Simulation summary

Formula, Space group, Case, Theory, Result, experiment
NaCu2O2, Pnma, transition: Néel, HSE06 fit to orders, "mean-field T_N from exchange constants fitted to magnetic orderings in HSE06 46 K; θ_CW (HSE06, fit to magnetic configurations) 41 K; magnon bandwidth W from a fit to HSE06 energies of magnetic configurations 46 meV; spin-wave velocity v_sw from exchange constants fitted to magnetic orders in HSE06 2.6 km s⁻¹", -
ordered Ba0.5Sr0.5HfN2, Cmc2_1, -, r2SCAN meta-GGA, formation energy -1.40 eV/atom, -
aluminium phosphate (AlPO4), P-4m2, -, DD-r2SCANH, DD-r²SCANH E_g(min. direct) − E_g(fundamental) 0.03 eV, -
SmAlSF4, Amm2, -, r2SCAN+rVV10, formation energy -3.64 eV/atom, -
Ni2SbTe, P-6m2, "(20-21) surface, no spin", r2SCAN meta-GGA, surface formation energy 0.62 J/m^2, -
Ba2CuInS4, C222, -, r2SCAN meta-GGA, formation energy -1.44 eV/atom, -
h-BN-type magnesium oxide, -, -, r2SCAN meta-GGA, formation energy -2.91 eV/atom, "MgO (phase not stated): formation enthalpy -601.7 kJ/mol, or -3.1181 eV/atom (298 K, macrocrystalline)"
Cu2MgMn3O8, P4332, -, r2SCAN+U, incompressibility 166 GPa, -